| Compound | Symmetry | Case | Theory | Mean radial displacement of the defect's first coordination shell (positive outward) [Å] | Largest displacement magnitude among host-lattice atoms [Å] |
|---|---|---|---|---|---|
| Na5NiSO2 | P4/mmm | point defect V_Ni^{0}, 36-atom host supercell | PBEsol | 0.061 | 0.111 |